{"compound": "zinc-blende GaAs", "space_group": "F-43m", "system": "O on As's site next to Si on Ga's site, charge -1, spin 1/2, about Cs symmetry, nucleus: As with 4 Ga at 2.43 to 2.55 Å, 2.55 Å from the atom with the most spin, mean of 2 alike", "method": "HSE06", "remark": "this charge is never the stable one; the isotropic part lacks core polarization; in a test radical the isotropic part was over 25% off the all-electron value", "⁷⁵As A-tensor principal value closest to zero [MHz]": 70.7, "⁷⁵As principal hyperfine coupling constant of intermediate magnitude [MHz]": 72.7, "⁷⁵As principal hyperfine coupling constant of largest magnitude [MHz]": 94.0}